First-principles data

Formula & Case & Functional & Wiberg bond order between palladium and the ligand's amine nitrogen & Minimum Pd–water Wiberg bond order & Largest Pd–O(water) Wiberg bond index \\
\hline
[Pd(C2H8N2)(H2O)2]2+ (solvent: water) & square planar, singlet, ligand bound by 2 amine N; ligand, in any protonation state: ethylenediamine & ωB97M-V/SMD//B3LYP-D4 with no outer waters & 0.48 & 0.24 & 0.25 \\